Sc4RuCo [I422], (100) surface, 15.6 Å film; N12; electron work function: 2.24 eV
HfSe6TaTi [Cm], 2D form, layer count 2; LDA; electron work function: 5.31 eV
Ga2InRhSc4 [R-3m], (11-20) facet, slab thickness = 9.5 Å; HSE06; electron work function: 3.57 eV
B4Mn2Ta [Immm], (010) facet, slab thickness = 6.2 Å; r2SCAN; electron work function: 4.90 eV
WSb2S [C2/m], (010) surface, 6.4 Å film; r²SCAN+SOC; electron work function: 4.26 eV
CuNiSb2 [P-3m1], (11-20) facet, slab thickness = 8.1 Å; r²SCAN+rVV10; electron work function: 4.65 eV
CrSe6Ta2 [C2/m], 2D form, layer count 2; LDA; electron work function: 5.30 eV
Cu5RuTi6 [Cmm2], (010) facet, slab thickness = 13.1 Å; LDA; electron work function: 4.05 eV
Mo7Ta [R-3m], (10-10) facet, slab thickness = 5.1 Å; r2SCAN; electron work function: 4.08 eV
AgPd3 [P6_3/mmc], (0001) facet, slab thickness = 6.9 Å; vdW-DF-cx (remark: doubtful); electron work function: 5.24 eV
AgF12P2 [P-1], 2D form, thickness 1 layer; HSE06+D3(BJ); electron work function: 10.34 eV
IrY8Zn2 [C2/m], (110) facet, slab thickness = 9.6 Å; vdW-DF3-opt1; electron work function: 3.23 eV
As2GaNi7 [I4/mmm], (100) facet, slab thickness = 5.4 Å; r2SCAN (remark: doubtful: the cells may differ in a second way, such as a distortion that only some of them made, so their differences needn't come from the stated change); electron work function: 4.55 eV
S8Sn2TaTi, 2D form; TASK; electron work function: 5.65 eV
Mn5Ir [P-62m], (10-10) surface, 15.1 Å film; OFR2; electron work function: 4.35 eV
W2IrRh [P4/mmm], (110) surface, 7.7 Å film; PBEsol; electron work function: 4.85 eV
Zr6Ti12O [R-3m], (11-20) surface, 9.0 Å film; GAM; electron work function: 3.17 eV
Pd2NiSn4 [R-3m], (10-11) surface, 10.8 Å film; PBEsol; electron work function: 4.39 eV
Ti5Ni3 [P4/mmm], (110) surface, 10.5 Å film; PBEsol; electron work function: 3.92 eV
Sr2Zr2Sb2OF2 [I4/mmm], (100) surface, 8.6 Å film; BLYP; electron work function: 1.59 eV
Ag2CdP2S6, neutral phosphorus-on-sulfur antisite defect (P_S) in a sheet, supercell of 33 atoms; PBEsol; electron work function: 5.80 eV
Cu2Ge2Mg2Y [R-3m], (11-20) facet, slab thickness = 4.2 Å; HSE06; electron work function: 3.85 eV
MnMo2V6 [C2/m], (010) facet, slab thickness = 8.5 Å; r2SCAN; electron work function: 4.87 eV
RhRuZr4 [P4/mmm], (101) facet, slab thickness = 6.2 Å; PBEsol; electron work function: 2.99 eV
LaRuSn, (001) film, about 10 Å thick (on the ordered crystal's own axes); SG4; electron work function: 2.73 eV
FeRuTi6, film with its surfaces parallel to the (100) planes, t_film ≈ 11 Å, surface ∥ parent {110}_tet, Ni replacing the outermost Fe; PBEsol; electron work function: 4.19 eV
CaZn5Zr4 [P4/mmm], (101) facet, slab thickness = 6.6 Å; r2SCAN; electron work function: 3.67 eV
B2Ta3 [P4/mbm], (101) facet, slab thickness = 5.8 Å; HSE06; electron work function: 3.83 eV
CaLa5 [P4/mmm], (110) surface, 10.3 Å film; PBEsol; electron work function: 2.88 eV
Ga2MgPt2Zn2 [R-3m], (11-20) facet, slab thickness = 4.3 Å; HSE06; electron work function: 4.02 eV
CN5Nb2Ti4 [C2/m], (100) facet, slab thickness = 9.1 Å; HSE06; electron work function: 3.02 eV
Mo8Ti [C2/m], (010) facet, slab thickness = 4.4 Å; PBEsol; electron work function: 4.52 eV